Computed values

wurtzite MgS by B1WC -> calculated band gap 4.48 eV